Calculated properties

## Ca3Sb2 (space group P-3m1)
r2SCAN+rVV10 results
electron band mass: 0.66 m_e

## Hf6ZrTi2 intermetallic (space group P6/mmm)
r²SCAN results
mean Bader charge on hafnium atoms: -0.27 e
mean Bader charge on zirconium atoms: 0.99 e
mean Bader charge on titanium atoms: 0.30 e

## Pr2Zr2O5Se2 (space group I4/mmm)
r²SCAN results
remark: 4f levels left out
hull distance: 7 meV/atom
crystallographic density Dx: 5.73 g cm⁻³

## Y3Ni3Al8 intermetallic (space group C2/m)
r²SCAN results
reflectance at 450 nm: 52 %
reflectance at 550 nm: 52 %
reflectance at 633 nm: 55 %
reflectance at 650 nm: 55 %

## lanthanum orthoborate (space group Ama2)
HSE06 results
computed energy band gap: 5.91 eV

## Tl2U3O8(TeO3)2 (space group P-1)
r2SCAN shifted to the HSE06 gap results
direct absorption edge (α = 1 μm⁻¹): 3.99 eV
computed onset–gap separation (E_onset − E_gap): 0.18 eV
direct absorption edge (α = 10 μm⁻¹): 4.45 eV
direct absorption coefficient at 589 nm: 0.00 per μm
ideal PCE at 0.5 μm absorber thickness (direct transitions only): 0.0 %

## C32H26CoF6N4O6 (space group P-1)
r2SCAN+rVV10 results
hull distance: 266 meV/atom
atomisation energy per atom: 5.10 eV/atom
crystallographic density Dx: 1.69 g cm⁻³

## La2CuSbS6 (space group P21/c)
r²SCAN results
DOS at EF with SOC: 0.05 per eV per atom

## ScZnAl2 intermetallic (space group P4/mmm)
r²SCAN results
CIE 1976 lightness: 81
color coordinate a*: -3
CIELAB b*: 0.00
CIELAB chroma C*: 3

## ordered FeRh2In0.5Al0.5 (space group P4/mmm)
r²SCAN results
CIE 1976 lightness: 80
color coordinate a*: -1
CIELAB b*: -2
CIELAB chroma C*: 2

## Sr4BiNTe (space group Cmcm)
r2SCAN+rVV10 results
hull distance: 32 meV/atom
atomisation energy per atom: 3.86 eV/atom
crystallographic density Dx: 5.29 g cm⁻³
heat of formation with spin-orbit effects included: -1.332 eV/atom

## Cu3(TeO3)2Cl2 (space group C2/m)
r2SCAN+rVV10 results
electron m* (∥ b): 0.72 m_e
electron mass 5° off the [101] direction: 2.8 m_e
electron mass 5° off the [10−1] direction: 13 m_e

## Rb2PaBr4Cl2 (space group C2/m)
r2SCAN+rVV10 results
magnetic moment on the protactinium atom: 0.92 μ_B

## KLiSi2O5 (space group P21)
r²SCAN results
bulk/shear modulus ratio: 1.27
speed of longitudinal sound waves: 6.02 km s⁻¹
transverse acoustic velocity: 3.73 km s⁻¹
mean sound speed: 4.11 km s⁻¹
Debye temperature TD: 519 K
theoretical minimum κL: 1.4 W/(m·K)

## Cr3V(PO4)6 (space group P1)
r2SCAN+U results
number of 3d electrons per chromium atom in filled states: 3.9
Cr 3d-band center vs. VBM (occupied states): -3.59 eV
number of 3d electrons per vanadium atom in filled states: 2.8
V 3d-band center vs. VBM (occupied states): -4.70 eV
number of 3p electrons per phosphorus atom in filled states: 1.0
P 3p-band center vs. VBM (occupied states): -5.56 eV

## VPd12Ag3 intermetallic (space group P4/mmm)
r²SCAN results
shortest Pd–Pd bond length: 2.70 Å
first-neighbor distance r(V–Pd): 2.70 Å
first-neighbor distance r(Pd–Ag): 2.78 Å